Calculated properties

bare Cu(111) surface, surface Cu atom (bonded to 9 Cu, and to As of the adsorbate; level with the adsorbate-free surface's top heavy atom; one of 3 alike) beside reacted AsCl3 (split into As (on Cu) and 3 × Cl (on Cu)), 1.14 nm⁻² coverage
functional: r²SCAN ΔSCF on r²SCAN+rVV10 geometries
remark: its lab check passed, but had no case like this; other products may be lower
Cu 2p3/2 binding energy (referenced to the Fermi level, calibrated to one measured line): 932.91 eV
Cu 2p3/2 CLS relative to the substrate component: 0.10 eV
Cu 2p3/2 BE shift from the substrate line (initial-state part only): 0.20 eV
final-state (screening) contribution to the Cu 2p3/2 binding energy shift from the substrate line: -0.10 eV